Computed values

compound  theory  intra-adsorbate Ti–H bond length [Å]
adsorbed Ti(CH2) on Si–Ti-terminated C54-TiSi2(131) (lattice constants ordered a < b < c)  rev-vdW-DF2  2.10